First-principles data

When VPd3 [P63/mmc] (-0.75% biaxial strain in the (0001) plane) is calculated with HSE06, the total magnetic moment per atom is 0.45 μB/atom.
We ran r2SCAN on As2Cr2O5Pb3Sc2 [I4/mmm] and found that its total magnetic moment per atom is 0.00 μB/atom.
We ran r2SCAN on Ag3AuTi3 [Cmmm] and found that its total magnetic moment per atom is 0.10 μB/atom.
When CrCsTe2 [R3m] (under biaxial strain of +1% in the (0001) plane) is calculated with LDA, the total magnetic moment per atom is 0.75 μB/atom.
When TiGaF6 [R-3] is calculated with r2SCAN, the total magnetic moment per atom is 0.12 μB/atom.
When Fe4Pt3 [R3] is calculated with HSE06, the total magnetic moment per atom is 2.03 μB/atom.
We ran PBEsol on FrMnSb [P4/nmm] and found that its total magnetic moment per atom is 0.00 μB/atom.
When Au7Co3 [C2/m] is calculated with PBEsol, the total magnetic moment per atom is 0.55 μB/atom.
We ran SOGGA on Ni4Si4VZr2 [Imm2] and found that its total magnetic moment per atom is 0.08 μB/atom.
We ran PBEsol on MgV2S4 [Fd-3m] (spins up-up-down-down) and found that its total magnetic moment per atom is 0.00 μB/atom.
When B2FeW2 [P4/mbm] (under uniaxial strain of +0.5% in the [001] direction) is calculated with mBEEF, the total magnetic moment per atom is 0.40 μB/atom.
We ran r2SCAN on IrMoO6Ru [P-3m1] (P = 4 GPa) and found that its total magnetic moment per atom is 0.21 μB/atom.